Computed values

compound & space group & functional & formation energy [eV/atom] \\
\hline
tetragonal Nb$_4$CN$_2$ & I4/mmm, no. 139 & r²SCAN & -1.0 \\